KRuBr5 [P-1] was studied in r²SCAN+rVV10, where its electron density of states mass equals 13 m_e, its effective density of conduction states at 300 K equals 1.2e+21 per cm³, its distance to the next conduction band of its spin equals 0.06 eV, its hole mass equals 16 m_e, its hole density of states mass equals 8.4 m_e and its effective density of valence states at 300 K equals 6.1e+20 per cm³. Cs2AgF6 [I4/mmm] was studied in r2SCAN, where its electron density of states mass equals 4.9 m_e, its effective density of conduction states at 300 K equals 2.7e+20 per cm³, its hole density of states mass equals 18 m_e, its effective density of valence states at 300 K equals 1.8e+21 per cm³ and its distance to the next valence band of its spin equals 0.91 eV. Rb2KHg3F12 [P-1] was studied in r2SCAN, where its electron density of states mass equals 6.6 m_e, its effective density of conduction states at 300 K equals 4.2e+20 per cm³, its distance to the next conduction band of its spin equals 0.62 eV, its distance to the conduction bottom of the other spin equals 0.47 eV, its hole mass equals 15 m_e and its hole density of states mass equals 9.4 m_e. Co(O2)F2 [P2/c] was studied in r²SCAN+U+rVV10, where its electron density of states mass equals 14 m_e, its effective density of conduction states at 300 K equals 1.3e+21 per cm³ and its distance to the conduction bottom of the other spin equals 0.01 eV. Cs8Br3Cl4 [C2/m] was studied in r²SCAN+rVV10, where its electron density of states mass equals 0.86 m_e, its effective density of conduction states at 300 K equals 2e+19 per cm³, its distance to the next conduction band of its spin equals 0.45 eV, its hole mass equals 3.0 m_e, its hole density of states mass equals 4.5 m_e and its effective density of valence states at 300 K equals 2.4e+20 per cm³. KF5 [P-1] was studied in r2SCAN, where its electron density of states mass equals 14 m_e, its effective density of conduction states at 300 K equals 1.3e+21 per cm³, its distance to the next conduction band equals 0.08 eV, its hole mass equals 2.2 m_e, its hole density of states mass equals 12 m_e and its effective density of valence states at 300 K equals 1.1e+21 per cm³. TlFe2AuCl8 [P-1] was studied in r²SCAN+U+rVV10, where its electron density of states mass equals 16 m_e, its effective density of conduction states at 300 K equals 1.7e+21 per cm³, its distance to the next conduction band of its spin equals 0.00 eV, its hole mass equals 13 m_e, its hole density of states mass equals 9.3 m_e and its effective density of valence states at 300 K equals 7.1e+20 per cm³. BaLa2CoS5 [I4/mcm] was studied in r2SCAN, where its electron density of states mass equals 3.1 m_e, its effective density of conduction states at 300 K equals 1.4e+20 per cm³, its distance to the next conduction band of its spin equals 0.43 eV, its hole mass equals 2.0 m_e, its hole density of states mass equals 3.8 m_e and its effective density of valence states at 300 K equals 1.9e+20 per cm³. Within r²SCAN+U, Ba3NiO4 [R-3] is found to have an electron density of states mass of 18 m_e, an effective density of conduction states at 300 K of 1.9e+21 per cm³, a distance to the next conduction band of its spin of 0.00 eV, a hole mass of 2.4 m_e, a hole density of states mass of 4.5 m_e and an effective density of valence states at 300 K of 2.4e+20 per cm³. Within r²SCAN+U, double perovskite Ca2CrMoO6 is found to have an electron density of states mass of 2.2 m_e, an effective density of conduction states at 300 K of 8.4e+19 per cm³, a distance to the next conduction band of its spin of 0.19 eV, a hole mass of 3.9 m_e and an effective density of valence states at 300 K of 4.8e+20 per cm³. Na6MnF12 [P-1] was studied in r²SCAN+U, where its electron density of states mass equals 15 m_e, its effective density of conduction states at 300 K equals 1.5e+21 per cm³ and its distance to the conduction bottom of the other spin equals 2.59 eV. Ca5P3 [I4/mcm] was studied in r²SCAN+rVV10, where its electron density of states mass equals 1.4 m_e, its effective density of conduction states at 300 K equals 4.1e+19 per cm³, its distance to the next conduction band of its spin equals 0.00 eV, its hole mass equals 1.0 m_e, its hole density of states mass equals 1.0 m_e and its effective density of valence states at 300 K equals 2.6e+19 per cm³.